Calculated properties

## SrCa2Te3 (Immm)
MS0 results
mean atomic volume: 35 A^3/atom

## Cs2H2STe (Pm)
HSE06 results
highest phonon frequency at q = 0 for the cell used in the calculation: 2681 1/cm

## A15 Ti3Pd
PBEsol results
ΔE_f: -0.4 eV atom⁻¹

## Rb3AsSe4 (I-43m)
PBEsol results
directional harmonic mean hole mass ⟨1/m_h*⟩⁻¹: 1.442 mₑ
stiffness matrix element C11: 29.63 GPa
stiffness matrix element C12: 5.48 GPa
stiffness matrix element C44: -3.13 GPa

## RuRh3 (P4/mmm)
r2SCAN results
electronic density of states near the Fermi level (within about 0.2 eV): 1.193 states/eV per atom
Fermi velocity averaged over the Fermi surface: 4.979 10⁵ m/s
direction-averaged ω_p: 9.033 eV
in-plane Drude plasma frequency: 9.288 eV
ħω_p,c: 8.501 eV
bulk resistivity × MFP, directional mean: 3.820 10⁻¹⁶ Ω m²

## NbV2Si6 (C222)
WC results
electronic density of states near the Fermi level (within about 0.2 eV): 0.502 states/eV per atom

## MgHf3N4 (Pm-3m)
LDA results
mean atomic volume: 11 A^3/atom

## Ba4SSe3 (R-3m)
PBEsol results
bulk modulus B: 42 GPa

## K3ClBr2 (P-3m1), pressurized to 1 GPa
LDA results
mean high-frequency relative permittivity: 2.616
zero-frequency electronic refractive index (directional average): 1.617
birefringence Δn (n_e − n_o): -0.002

## MgZrN2 (R-3m)
sX-LDA results
computed minimum vertical band gap: 2.901 eV

## Cu3Sn (Pm-3m)
r2SCAN results
D_calc: 9.162 g/cm^3
⟨d_NN⟩: 2.706 Å
a-axis lattice constant: 3.827 Å
mean distance between the copper site and the 12 closest atoms: 2.706 Å
observed: Cu3Sn (orthorhombic Cu3Ti type, Pmmn): density 8.9 g/cm³

## Ba2FeO2F2 (I4/mmm), using the Sr2FeO2F2 cell parameters
PBEsol+SOC results
computed bandgap energy: 0.0 eV